Simulation summary

HSE06 predicts that the (110) face of tetragonal Y4ScSe4 (I4/m, No. 87) (18.5 Å film) has a DOS near E_F (about ±0.2 eV) of 0.610 states/eV per atom. PBEsol gives orthorhombic SrYAgSTe2 (Cmcm, No. 63) a lowest optical-branch frequency at the BZ center (negative for an imaginary mode) of 50.10 cm⁻¹. r2SCAN predicts that Pd_Cu in trigonal CoAuCuSn3 (P-3m1, No. 164) (1 in 6) has a DOS near E_F (about ±0.4 eV) of 0.495 states/eV per atom. PET-OMat-S (machine-learned potential) gives the (100) surface of CsO2Cl (Cmcm) (16.2 Å film) a surface energy of 0.16 J/m^2. PBEsol gives Ge_In (site 2 of 2) in rhombohedral ordered In0.5Ga0.5Sb (R3m, No. 160) (1 in 8) a substitution energy E_sub of 0.75 eV. optB88-vdW gives Ir_La^0 in trigonal La3IrNi2Sn3 (P31m, No. 157) (27-atom cell) a DOS near E_F (about ±0.4 eV) of 0.569 states/eV per atom. SOGGA gives the (11-20) surface of CuGePS (R3m) (9.3 Å film) a VBM depth below vacuum of 4.93 eV. PBEsol predicts that Sb_Pb in monoclinic PbCdSn2Te4 (P2/m, No. 10) (1 in 4) has a substitution energy E_sub of 0.74 eV. r2SCAN+SOC predicts that Pt3B2 (R-3c) has an E_f of -0.21 eV per atom. HISS gives the (110) face of tetragonal TiTa4Mo5 (P4/mmm, No. 123) (9.0 Å film) (remark: doubtful: it includes the strain energy of another functional's geometry) a surface energy of 2.90 J/m^2. optB88-vdW predicts that the (010) surface of CuMoO4-III (P-1) (4.8 Å film) (remark: not the ground state) has a DOS near E_F (about ±0.2 eV) of 0.432 states/eV per atom, a spin polarization near the Fermi level of 8.05 % and a maximum spin magnetic moment on a single atom of 0.044 μ_B. HSE06 predicts that the (100) face of monoclinic Ba2Mg6In (C2/m, No. 12) (10.6 Å film) (remark: doubtful: it includes the strain energy of another functional's geometry) has a surface energy of 0.48 J/m^2.